Calculated properties

compound, system, functional, remark, "log10(θ) at adsorption-desorption equilibrium for the intact molecule, 250 °C, reactions ignored"
"SiOCH model surface of methylated a-SiO₂ (2.8 Si-CH₃/nm², 1.4 OH/nm²)", "trimethoxy(propyl)silane adsorbed, 10 Pa gas pressure, 1.45 nm² cell", transition-state theory on optB88-vdW//r2SCAN+rVV10, not checked against measurements; one patch of a glass that a learned potential made; the slab may have a lower form, -4.2
bare Ru(0001) surface, "H2O adsorbed on a full inhibitor layer of aniline (bound by aniline → C6H6N* + ½ H2; 1.9 per nm²), 10 Pa gas pressure, 1.57 nm² cell", transition-state theory on optB88-vdW//r2SCAN+rVV10, r2SCAN+rVV10 missed its lab check on layers' densities and losses, -4.9